DFT results

Formula & Space group & System & Theory & Remark & E$_{vac}$ − E$_{VBM}$ [eV] \\
\hline
rock-salt SrS (001) & Fm$\bar{3}$m, no. 225 & film 17.9 angstroms in thickness & revTPSS & - & 4.55 \\
trigonal SrFeO$_{6}$I (11$\bar{2}$0) & P312, no. 149 & film 7.8 angstroms in thickness & hybrid DFT (HSE06) & not the ground state & 7.05 \\
orthorhombic Ag$_{3}$PTe$_{4}$ (100) & Pmn2$_{1}$, no. 31 & film 8.6 angstroms in thickness & HSE03 & - & 4.77 \\
orthorhombic ScTaO$_{4}$ (100) & Pmn2$_{1}$, no. 31 & film 5.9 angstroms in thickness & HISS+SOC & - & 8.58 \\